DFT results

* α-cristobalite SiO2(101) with 4.9 single silanols per nm², band of the Si-O stretch of OH bonded to Si (mixed with the motion of the slab's own bonds; the higher in wavenumber of 2 such; one mode per cell) at the reacting site after the step Ge-O-H* + HfCl4 → Ge-O-HfCl3* + HCl (earlier: GeCl4 binds at O-H and loses Cl as HCl, then H2O replaces the grafted group's Cl with OH, releasing HCl (three times)), 1.6 nm² cell: rev-vdW-DF2 (remark: such values missed their lab check in r2SCAN+rVV10; the product may have lower forms) harmonic frequency 954 cm⁻¹